DFT results

When the reaction H2O(g) → O(surface) + H2(g) on 7.5 O/nm² adsorbed on the initially bare 4H-SiC (112̄0) surface (1.07 nm² cell) is calculated with HSE06//r²SCAN+rVV10 (remark: r2SCAN+rVV10 missed its lab check on metals; a rebuilt layer, which a real surface needn't reach), the mean reaction energy (from zero up to this coverage) is -1.65 eV.